Compound	Space group	Case	Method	Remark	Result
Zn₃ZrY₂(10-10)	P-3m1, trigonal	16.8 Å slab	PBEsol	-	density of states within about 0.2 eV of the Fermi level 1.028 states/eV per atom
CrCuBaAs₂(100)	I-4m2, tetragonal	6.1 Å slab	HSE06	-	density of states within about 0.2 eV of the Fermi level 0.207 states/eV per atom; largest spin moment on one atom 3.404 μB
ordered W₀.₆₂₅Mo₀.₃₇₅(10-10)	R32, rhombohedral	8.2 Å slab	HSE06	-	density of states within about 0.2 eV of the Fermi level 0.650 states/eV per atom
Au₂InSb(110)	P4/mmm, tetragonal	8.4 Å slab	PBEsol	doubtful	density of states within about 0.2 eV of the Fermi level 0.358 states/eV per atom
MgZrPdZn	F-43m	-	vdW-DF-cx	-	density of states within about 0.2 eV of the Fermi level 0.518 states/eV per atom; mean Fermi velocity 3.857 10⁵ m/s
VP4	C2/m	-	HSE06	-	density of states within about 0.2 eV of the Fermi level 0.242 states/eV per atom
RhPd8	I4/mmm	(110) surface, 17.4 Å film	PBEsol	-	density of states within about 0.2 eV of the Fermi level 2.168 states/eV per atom
La5PtZn4	P4/mmm	(101) surface, 14.5 Å film	HSE06	-	density of states within about 0.2 eV of the Fermi level 0.788 states/eV per atom